formula & case & theory & remark & result \\
\hline
Cl on O's site in amorphous In-Ga-Zn oxide (In:Ga:Zn = 1:1:2) & Fermi level at the conduction band minimum, against ½Cl2 and ½O2 & HISS & a learned potential made the glass; not checked against measurements & SD of E_form over sites (charge state +1) 0.52 eV \\
O vacancy in amorphous In–La–O with a cation ratio In:La of 5:1 & Fermi level at the conduction band minimum, against ½O2 & HSE06 hybrid DFT & a learned potential made the glass; not checked against measurements & SD of E_form over sites (charge state +2) 0.53 eV \\
Cl interstitial in low-density amorphous InGaZnO4 (5.24 g/cm³) & Fermi level at the conduction band minimum, against ½Cl2 & HSE06 (relaxed in HSE06) & a learned potential made the glass; not checked against measurements & SD of E_form over sites (charge state -1) 0.22 eV \\
H-occupied O vacancy in amorphous In-Ta oxide with In:Ta = 5:1 & Fermi level at the conduction band minimum, against ½O2 and ½H2 & HISS & a learned potential made the glass; not checked against measurements; single trapped electrons weren't searched, and may be lower in hybrids & SD of E_form over sites (charge state +1) 0.57 eV \\
V_O in a-In-Sn-Zn-O (In:Sn:Zn = 4:1:1) & Fermi level at the conduction band minimum, against ½O2 & HISS & a learned potential made the glass; not checked against measurements; some of its traps are shallow in r2SCAN, and may ionise in a larger cell; at some sites another trap is over 1 eV lower & SD of E_form over sites (charge state 0) 0.65 eV \\
an O vacancy in amorphous In-Si oxide (In:Si = 5:1) & Fermi level at the conduction band minimum, against ½O2 & HISS & a learned potential made the glass; not checked against measurements & SD of E_form over sites (charge state +2) 0.83 eV \\
interstitial F in non-crystalline Ga-Zn oxide of metal ratio Ga:Zn = 2:1 & Fermi level at the conduction band minimum, against ½F2 & HISS & a learned potential made the glass; not checked against measurements & SD of E_form over sites (charge state -1) 0.37 eV \\
interstitial H in amorphous In-Al-Zn oxide (In:Al:Zn = 3:1:2) & Fermi level at the conduction band minimum, against ½H2 & HSE06 (relaxed in HSE06) & a learned potential made the glass; not checked against measurements; some of its traps are shallow in r2SCAN, and may ionise in a larger cell & SD of E_form over sites (charge state -1) 0.33 eV \\
V_OH defect (one H inside an O vacancy) in a-In-W-Zn-O with In:W:Zn = 3:1:2 & Fermi level at the conduction band minimum, against ½O2 and ½H2 & r2SCAN meta-GGA & a learned potential made the glass; not checked against measurements; single trapped electrons weren't searched, and may be lower in hybrids & SD of E_form over sites (charge state +1) 0.31 eV \\
interstitial H in non-crystalline Sn-Zn oxide of metal ratio Sn:Zn = 2:1 & Fermi level at the conduction band minimum, against ½H2 & HSE06 (relaxed in HSE06) & a learned potential made the glass; not checked against measurements; some of its traps are shallow in r2SCAN, and may ionise in a larger cell & SD of E_form over sites (charge state -1) 0.59 eV \\
O vacancy in amorphous In–Al–O with a cation ratio In:Al of 2:1 & Fermi level at the conduction band minimum, against ½O2 & HISS & a learned potential made the glass; not checked against measurements; some of its traps are shallow in r2SCAN, and may ionise in a larger cell & SD of E_form over sites (charge state 0) 0.62 eV \\
O-site N in amorphous Ga-Zn mixed oxide ([Ga]:[Zn] = 5:1) & Fermi level at the conduction band minimum, against ½N2 and ½O2 & r2SCAN meta-GGA & a learned potential made the glass; not checked against measurements, and a related check on crystals missed & SD of E_form over sites (charge state +1) 0.47 eV; SD of E_form over sites (charge state -1) 0.22 eV \\